HSE06 predicts that a (010)-oriented Al₂Ga₂NP₃ surface (space group Cm) (5.5 Å thick layer) has a calculated smallest direct gap of 1.336 eV.
HSE06 gives the (010) surface of Ru3Pt2Ni (space group Cm) (4.1 Å film) a magnetic moment of 0.98 μB/atom.
HSE06 predicts that a (010)-oriented AlZn₂Rh₃ surface (space group Cmmm) (12.6 Å thick layer) has a density of states within about 0.2 eV of the Fermi level of 0.295 states/eV per atom.
PBEsol gives a (10-11)-oriented Mn₆Nb₇ surface (space group R-3m) (4.2 Å thick layer) a density of states within about 0.2 eV of the Fermi level of 1.519 states/eV per atom, a spin polarisation near the Fermi level of -14.37 % and a largest spin moment on one atom of 3.160 μB.
PBEsol predicts that a substitutional hafnium impurity at the calcium site in AlPtCa (space group P4/nmm) (sublattice concentration 1/8) has a substitution energy of 0.69 eV.
HSE06 predicts that a substitutional arsenic impurity at the ruthenium site in Al₃Ru₂ (space group I4/mmm) (doped with 25% arsenic) has a density of states within about 0.4 eV of the Fermi level of 0.160 states/eV per atom.
B1WC gives Al₁₂RuFe₃ (space group Amm2) an onset of strong absorption (10 per μm) of 1.570 eV, a reflectance at 589 nm of 44.69 %, a refractive index at 589 nm of 4.664, an extinction coefficient at 589 nm of 1.284, a refractive index at 193 nm of 1.495 and an extinction coefficient at 193 nm of 2.913.
r2SCAN predicts that CsRbIn2O2 (space group Cm) has a formation energy of -1.24 eV/atom.
r2SCAN predicts that a neutral missing boron atom in BiBaBO₄ (space group P-1) (simulation box of 28 atoms) has a calculated gap between filled and empty levels of 1.409 eV.
r2SCAN gives lanthanum at a substitutional site (14-fold site) in omega-phase Ti (doped with 2.78% lanthanum) a lattice constant a of 4.599 Å, a lattice constant c of 2.850 Å, a mean distance from the doped site to its 14 nearest neighbours of 3.074 Å and a change in volume per atom of 2.314 %.
r2SCAN+rVV10 predicts that Sn substituting for V in LiVSe2 (space group R3m) (1 in 7) has a calculated gap between filled and empty levels of 0.128 eV.
BEEF-vdW gives a substitutional carbon impurity at the boron site (next to 4 Ru) in CoRu₃Ca₂B₄ (space group P-4m2) (sublattice concentration 1/16) (remark: doubtful: it includes the strain energy of another functional's geometry) a substitution energy of 0.70 eV.
r2SCAN predicts that TaSi₇C₈ (space group R3m) has a density of states within about 0.4 eV of the Fermi level of 0.119 states/eV per atom.
r2SCAN+rVV10 predicts that a neutral B-on-Ga antisite (3-fold site) in GaB3N2P2 (space group Cm) (32-atom cell, from the pure elements) has a formation energy of 0.00 eV.
PBEsol+D3(BJ) gives Ba₃Ge₄ (space group Immm) a density of states within about 0.2 eV of the Fermi level of 0.583 states/eV per atom.
HSE06 predicts that a neutral missing strontium atom (site 1 of 2) in Al₂HfSr₃O₉ (space group P-3m1) (simulation box of 45 atoms) has a density of states within about 0.4 eV of the Fermi level of 0.458 states/eV per atom.
rVV10 predicts that a substitutional mercury impurity at the antimony site in SbAsS₃ (space group Pnma) (sublattice concentration 1/8) has a substitution energy of 1.40 eV.
MN15 predicts that Al₂VB₂O₇ (space group R32) has a calculated widest gap near the Fermi level of 5.104 eV, a calculated gap between filled and empty levels of 5.104 eV and a largest spin moment on one atom of 2.619 μB.
rMGGAC gives Se substituting for Br (next to 2 K and 2 Sr) in KSrBr3 (space group Cmcm) (1 in 18) a net spin moment of the cell of 1 μB and a largest spin moment on one atom of 0.529 μB.
r2SCAN predicts that a (11-20)-oriented CoRh₃Ru₃ surface (space group R3m) (5.3 Å thick layer) has a work function of 4.56 eV.
r2SCAN predicts that a substitutional vanadium impurity at the zirconium site (site 2 of 2) in Zr₃Lu₄O₁₂ (space group P-1) (sublattice concentration 1/6) has a lattice constant a of 6.209 Å, a lattice constant b of 6.270 Å, a lattice constant c of 6.415 Å, a mean distance from the doped site to its 6 nearest neighbours of 1.997 Å and a change in volume per atom of -1.440 %.
r2SCANh gives neutral interstitial oxygen in Ga₂In₃Sb₅ (space group Cm) (simulation box of 30 atoms) a calculated widest gap near the Fermi level of 0.598 eV and a calculated gap between filled and empty levels of 0.598 eV.
HSE06 gives As substituting for N in Ti3InN (space group Cmmm) (1 in 6) a density of states within about 0.4 eV of the Fermi level of 0.477 states/eV per atom.
PBEsol gives a (010)-oriented Ga₂CoMg surface (space group P2₁/c) (7.1 Å thick layer) a surface energy of 1.64 J/m2.
LAK gives a substitutional sodium impurity at the ruthenium site in rutile-type RuO₂ (sublattice concentration 1/8) (remark: doubtful: it includes the strain energy of another functional's geometry) a substitution energy of 0.63 eV.
MVS gives a (110)-oriented chalcopyrite SnZnN₂ surface (space group I-42d) (10.0 Å thick layer) an ionization potential of 5.57 eV.
r2SCAN+D3(BJ) gives F substituting for O (next to 1 Mg, 2 Sn and 1 Zn) in MgZn3Sn2O8 (space group C2/m) (1 in 16) (remark: doubtful: it includes the strain energy of another functional's geometry) a substitution energy of 0.94 eV.
Measurements on AgCsCl2 (Cmcm) find an optical gap of 4.38 eV (powder, indirect, microcrystals grown with NaCl additive (Na/Ag = 0.5), Tauc plot). LDA predicts that neutral interstitial copper in tetragonal AgCsCl₂ (simulation box of 32 atoms) has a calculated widest gap near the Fermi level of 1.387 eV and a calculated gap between filled and empty levels of 0.000 eV.
PBEsol predicts that a neutral missing beryllium atom (12-fold site) in Hf₂Be₁₇ (space group R-3m) (38-atom cell, Be-rich growth conditions) has a formation energy of 2.01 eV.
GAM gives a (110)-oriented PdCoFeMn surface (space group P4mm) (7.7 Å thick layer) (remark: doubtful: it includes the strain energy of another functional's geometry) a surface energy of 1.44 J/m2.
PET-OMat-S (machine-learned potential) predicts that Nb4VTl (space group Amm2) has a shear modulus (Hill average) of 45.47 GPa, a Young's modulus (Hill average) of 124.1 GPa, a highest zone-centre vibration of the computed cell of 243.9 cm⁻¹, an energy of mixing from V5Tl and Nb5Tl in the Cmmm structure of 39.05 meV/atom, a Poisson's ratio (Hill average) of 0.364 and a longitudinal speed of sound in a polycrystal of 4.732 km/s.
MS-PBEl predicts that a substitutional palladium impurity at the rhodium site in RhIr₅ (space group Amm2) (sublattice concentration 1/6) (remark: doubtful: it includes the strain energy of another functional's geometry) has a substitution energy of 0.47 eV.